Simulation summary

Calculations on monoclinic RbBa2PuO6 [P2_1/c, no. 14] with DFT (r2SCAN) yield an average electron effective mass of 33.00 m_e.
Calculations on rhombohedral LaY2Pd9 [R-3m, no. 166] with DFT (r2SCAN) yield a N_5d(EF) of La in states/(eV·La atom) of 0.55, a N_4f(EF) of La in states/(eV·La atom) of 0.042, a N_4d(EF) of Y in states/(eV·Y atom) of 0.49 and a N_4d(EF) of Pd in states/(eV·Pd atom) of 0.31.